Calculated properties

Formula, Space group, Case, Functional, Remark, Result
LaZnPO, P4/nmm, O on P's site, r²SCAN with HSE06 band edges, -, "PL FWHM (300 K, hole capture, initial charge -1) 0.36 eV"
intermetallic Pr2Tl(010), "Pmmn, #59", terminated by Pr over Pr2Tl2, DFT (r2SCAN), -, direction-averaged surface stress (tensile positive) 0.8 N/m
Ge3Si, P-4m2, "(101) surface, ending in half a plane of Ge over GeSi, from the bulk band edges", DFT (r2SCAN), -, VBM depth below vacuum 4.83 eV
PuHI2, "R3m, #160", -, r²SCAN+rVV10, -, layer thickness d (between outermost atomic centres) 4.30 angstrom; layer strain upon isolation from the bulk 0.0 %; layer-to-layer distance in the crystal 7.75 angstrom; closest atomic contact between neighboring layers 4.17 angstrom
TiVF6 (titanium vanadium fluoride), "Fm-3m, #225", "(100) surface plane, terminated by F over TiVF4", r²SCAN+U, -, direction-averaged surface stress (tensile positive) 0.0 N/m
BaSn2O3 (barium tin oxide), "C2/c, #15", "(111) surface plane, terminated by Sn over Ba, from the bulk band edges", hybrid DFT (HSE06), -, VBM depth below vacuum 4.08 eV
Ce3Si2S8Br(110), "C2/c, #15", "terminated by a half layer of Br over Ce, from the bulk band edges", DFT (r2SCAN), -, electron affinity 4.35 eV
Hf2TiPd4As4 (hafnium titanium palladium arsenide), "Pm, #6", "(100) surface plane, terminated by a half layer of Ti over Pd", DFT (r2SCAN), -, work function 3.89 eV
Cd4BeSe5 (cadmium beryllium selenide), "I-4, #82", Se-on-Cd antisite, r²SCAN+rVV10 with HSE06 band edges, further charges may be stable, "zero-phonon line energy E_ZPL for capture of an electron by the defect with charge +1 1.51 eV; d_FC (electron capture, initial charge state +1) 0.53 eV; mean phonon energy of the q → q − 1 electron-capture transition with q = +1 22 meV; lower bound on the HR factor for electron capture at charge +1 24.2; classical nonradiative multiphonon (NMP) barrier for electron capture in charge state +1 0.44 eV; E_em (radiative e⁻ capture, initial charge +1) 0.97 eV"
BaGeTeO6, P312, -, r²SCAN with HSE06 band edges, only lower bounds, Fermi-level limit for hole doping measured upward from the top of the valence band 1.86 eV; n-type Fermi-level limit below the conduction band edge 0.51 eV
SrPtSi, P213, "neutral Pt vacancy, Pt-rich", DFT (r2SCAN), -, E_form 3.54 eV
Zn0.886Hg0.114Te, "F-43m, #216", substitutionally disordered alloy, hybrid DFT (HSE06), -, bandgap calculated with spin–orbit coupling (SOC) 1.70 eV; calculated E_g bowing factor 0.78 eV
KH7C3O3, "C2/m, #12", -, r²SCAN+rVV10, -, layer thickness d (between outermost atomic centres) 7.52 angstrom; layer-to-layer distance in the crystal 8.86 angstrom; closest atomic contact between neighboring layers 2.21 angstrom
B4 ZnO, -, Sn-H pair (Sn_Zn–H_i), PBE0, Sn_Zn–H_i(+3) is lower with its parts further apart, "pairing energy (Sn_Zn^{2+} + H_i^{+} → (Sn_Zn–H_i)^{3+}, energy cost of separating the pair) -1.01 eV"
Y4Al2O9 (yttrium aluminum oxide), "P2_1/c, #14", "Al monovacancy, crystallographic site 4e, x/a = 0.09, y/b = 0.68, z/c = 0.38", r²SCAN with HSE06 band edges, -, unpaired-spin count for q = -3 0.00
BaAgSb (barium silver antimonide), "P6_3/mmc, #194", substitutional K on the Ba site, r²SCAN+rVV10 with HSE06 band edges, "Its formation energy is below zero at every Fermi level, so either the crystal takes up this defect in bulk, or a competing phase that would limit it isn't listed", acceptor ionization energy (0/−) 0.01 eV; (0/−) acceptor level below the conduction band 0.50 eV